First-principles data

When monoclinic Ge3SnSi2N8 (space group C2, #5) is calculated with DFT (PBEsol), the ε(0) is 12.5.